When the (102) surface of CoPt2Zn (P4/mmm) (slab: large) is calculated with learned potential, on a structure that it relaxed and DFT didn't, the ΔE_O* (MLFF energy and relaxation, not DFT-relaxed) is 0.51 eV, the E_ads of CO (MLIP energy and geometry, no DFT relaxation) is -1.37 eV and the MLIP-predicted ΔE_O* − ΔE_CO* on a structure relaxed with the MLIP only is 1.88 eV.

We ran learned potential, on a structure that it relaxed and DFT didn't on the (102) facet of Pt2FeAl intermetallic (P4/mmm) (slab: large) and found that its ΔE_O* (MLFF energy and relaxation, not DFT-relaxed) is -0.58 eV.

When the (001) facet of Fe5Pt4 intermetallic (C2/m) (slab: large) is calculated with learned potential, on a structure that it relaxed and DFT didn't, the ΔE_O* (MLFF energy and relaxation, not DFT-relaxed) is 1.18 eV.